According to r2SCAN+rVV10, AuSb2 (P-3m1) has a N(EF) including spin-orbit coupling of 0.47 per eV per atom.
According to r2SCAN+rVV10, Tl₂Cs₃Te₄ (C2/c) has a N(EF) including spin-orbit coupling of 0.33 per eV per atom.
According to DFT-r2SCAN, Ta4FeNi (P4/mcc) has a N(EF) including spin-orbit coupling of 0.79 per eV per atom and an atomization energy per atom with SOC of 6.69 eV atom⁻¹.
At the DFT-r2SCAN level, CuRhHf (Cmcm) shows a N(EF) including spin-orbit coupling of 0.61 per eV per atom and an atomization energy per atom with SOC of 5.66 eV atom⁻¹.
According to r2SCAN+rVV10, Y4Te3S (Cmmm) has a N(EF) including spin-orbit coupling of 0.37 per eV per atom.
At the DFT-r2SCAN level, Ir₇Er₄Ge₆ (Im3̄m) shows a N(EF) including spin-orbit coupling of 0.33 per eV per atom.
At the DFT-r2SCAN level, SnIrLa₃ (Pnma) shows a N(EF) including spin-orbit coupling of 0.72 per eV per atom.
According to DFT-r2SCAN, ZnIrNiMg (F4̄3m) has a N(EF) including spin-orbit coupling of 0.38 per eV per atom and an atomization energy per atom with SOC of 3.77 eV atom⁻¹.
According to DFT-r2SCAN, Ga₃Pt₁₂V (P4/mmm) has a N(EF) including spin-orbit coupling of 0.60 per eV per atom.
According to r2SCAN+rVV10, BiSn₂Sr₂ (P4/mbm) has a N(EF) including spin-orbit coupling of 0.26 per eV per atom.
According to DFT-r2SCAN, SnTi₂S₄ (C2/m) has a N(EF) including spin-orbit coupling of 0.45 per eV per atom.
According to r2SCAN+rVV10, Au₂Cs₃Br₇ (I4/mmm) has a N(EF) including spin-orbit coupling of 0.13 per eV per atom.
According to DFT-r2SCAN, Pt₈PdB₅ (C2/m) has a N(EF) including spin-orbit coupling of 0.19 per eV per atom.
At the DFT-r2SCAN level, Pt₆MgY (P4/mmm) shows a N(EF) including spin-orbit coupling of 0.80 per eV per atom and an atomization energy per atom with SOC of 5.38 eV atom⁻¹.
At the DFT-r2SCAN level, Au₂Pd₂Hf (C2/m) shows a N(EF) including spin-orbit coupling of 0.44 per eV per atom.
At the DFT-r2SCAN level, Zr10Al3Sb3 (P-62m) shows a N(EF) including spin-orbit coupling of 0.46 per eV per atom.
At the DFT-r2SCAN level, Y2MgSn2 (P4/mbm) shows a N(EF) including spin-orbit coupling of 0.30 per eV per atom.
At the DFT-r2SCAN level, PtCr₃V₄ (P4/mmm) shows a N(EF) including spin-orbit coupling of 0.64 per eV per atom and an atomization energy per atom with SOC of 4.46 eV atom⁻¹.
According to DFT-r2SCAN, Ga₄Pt₃Ca (P4/mmm) has a N(EF) including spin-orbit coupling of 0.43 per eV per atom.
At the DFT-r2SCAN level, Zn₅AuCu₂ (Fmmm) shows a N(EF) including spin-orbit coupling of 0.22 per eV per atom.
At the DFT-r2SCAN level, Sn₅Co₂La₄ (C2/m) shows a N(EF) including spin-orbit coupling of 0.34 per eV per atom.
According to DFT-r2SCAN, La6Ir3P (P21/m) has a N(EF) including spin-orbit coupling of 0.54 per eV per atom and an atomization energy per atom with SOC of 5.45 eV atom⁻¹.
At the r2SCAN+rVV10 level, Pd₃CaSr₂Sb₄ (P4̄m2) shows a N(EF) including spin-orbit coupling of 0.47 per eV per atom.
At the DFT-r2SCAN level, GaAu₆Y₂ (P3̄m1) shows a N(EF) including spin-orbit coupling of 0.38 per eV per atom.
At the DFT-r2SCAN level, IrNi₄La (Cmmm) shows a N(EF) including spin-orbit coupling of 0.84 per eV per atom and an atomization energy per atom with SOC of 5.07 eV atom⁻¹.
According to DFT-r2SCAN, Sn₄Ni₈CaSr (I422) has a N(EF) including spin-orbit coupling of 0.63 per eV per atom.
According to r2SCAN+rVV10, AlAuSe₂ (P2₁/m) has a N(EF) including spin-orbit coupling of 0.06 per eV per atom.
According to r2SCAN+rVV10, BiLa₄Sb₂P (P2/m) has a N(EF) including spin-orbit coupling of 0.09 per eV per atom.
According to DFT-r2SCAN, RhIrPt6 (C2/m) has a N(EF) including spin-orbit coupling of 1.37 per eV per atom and an atomization energy per atom with SOC of 5.29 eV atom⁻¹.
According to DFT-r2SCAN, ZnIrNi (C2/m) has a N(EF) including spin-orbit coupling of 0.55 per eV per atom and an atomization energy per atom with SOC of 4.30 eV atom⁻¹.
At the DFT-r2SCAN level, Ti₂HfB₄ (Immm) shows a N(EF) including spin-orbit coupling of 0.28 per eV per atom and an atomization energy per atom with SOC of 6.69 eV atom⁻¹.
According to DFT-r2SCAN, Pt₆Ni₅W (Immm) has a N(EF) including spin-orbit coupling of 0.71 per eV per atom and an atomization energy per atom with SOC of 5.29 eV atom⁻¹.